Calculated properties

Cu1 Pd2 Zr1 (space group I4/mmm)
functional: r2SCAN
calculated energy band gap: 0.0 eV